Si(100)-(2×1), with one H on each dimer atom, after 3.4 exchanges per nm² of H for F, one impact of a neutral 25 eV Ar atom, incident along the normal, on a line that passes 1.44 Å from F 1.5 Å above the top and 1.75 Å from Si at the top, slab at 0 K by r²SCAN molecular dynamics (remark: one trajectory, not a mean) -> peak recoil kinetic energy of any single F atom in the slab 3.83 eV